Calculated properties

the reaction Ir(CH2CHCH2)(CO)3* + O* → Ir(CH2CCH2)(CO)3* + OH* on Ir(111) precovered with 7.4 O per nm², 1.61 nm² cell by harmonic transition-state theory on rev-vdW-DF2 (remark: this method missed its lab check on clean surfaces' barriers; a ligand is bound by another atom than usual; an adsorbed state may be short-lived; the barrier may be far too high, as the path may not begin at the reactant's lowest pose; may be too fast, as any rise to the separated fragments isn't counted) → base-10 logarithm of the per-site forward rate constant in s⁻¹ at 200 °C and unit coverages -1.5, base-10 logarithm of the per-site forward rate constant in s⁻¹ at 300 °C and unit coverages 1.2, base-10 logarithm of the per-site forward rate constant in s⁻¹ at 400 °C and unit coverages 3.1
4H-SiC (P63mc), Pt on Si's site, 4H polytype, charge -2, spin 1, on the hexagonal site of Si, about C3v symmetry, nucleus: C with 4 Si at 1.87 to 1.90 Å, 4.78 Å from the atom with the most spin, mean of 6 alike by r²SCAN on HSE06 geometries (remark: the ground state is unsure) → Voronoi spin population of the atom 0.028 electrons